[r2SCAN + Landauer transport] hcp Ru asymmetric 77° GB (9 -5 -4 -3)/(-3 8 -5 -7) with interstitial O, site ranked 47 of 116 from the most stable by a learned potential, 1.09 solute atoms per nm² (remark: this method missed its lab check on pure metals' clean boundaries): specific resistance added to the clean boundary's = 0.087 fΩ m², specific resistance = 0.791 fΩ m², mean electron reflection probability (incident from the (9 -5 -4 -3) grain) = 54.0 %, mean electron reflection probability (incident from the (-3 8 -5 -7) grain) = 57.4 %, Landauer conductance per area = 0.7049 ×10¹⁵ S/m²
[LAK + Landauer transport] C-decorated 52.2° Σ75 (3 -4 0)/(2 -11 10) asymmetric GB of CsCl-structured NiAl, lowest arrangement found, 4.88 solute atoms per nm² (remark: the same calculation in r2SCAN missed its lab check on pure metals' clean boundaries; the solute changed the boundary's structure; a lower structure may exist; may not be converged): specific resistance added to the clean boundary's = 0.248 fΩ m², specific resistance = 1.03 fΩ m², mean electron reflection probability (incident from the (3 -4 0) grain) = 51.1 %, mean electron reflection probability (incident from the (2 -11 10) grain) = 51.6 %, Landauer conductance per area = 0.5007 ×10¹⁵ S/m²
[r2SCAN + Landauer transport] boron at the Σ5 [001](210) symmetrical tilt grain boundary in fcc copper, interstitial, 1.17 solute atoms per nm² (remark: this method missed its lab check on pure metals' clean boundaries; may not be converged): specific resistance added to the clean boundary's = 0.024 fΩ m², specific resistance = 0.165 fΩ m², mean electron reflection probability = 16.0 %, Landauer conductance per area = 0.9719 ×10¹⁵ S/m²
[PBEsol + Landauer transport] Ag-substituted Σ5 (310)[001] STGB (Ru site) of CsCl-type RuAl, 3.55 solute atoms per nm² (remark: the same calculation in r2SCAN missed its lab check on pure metals' clean boundaries; the solute hardly binds there; the solute's site lies off the boundary plane; may not be converged): specific resistance added to the clean boundary's = -0.19 fΩ m², specific resistance = 2.06 fΩ m², mean electron reflection probability = 73.0 %, Landauer conductance per area = 0.3550 ×10¹⁵ S/m²